Within HSE06+D3(BJ), monoclinic Hf2TaVS4Se4 (C2/m) (remark: doubtful) is found to have a calculated band gap of 0.33 eV.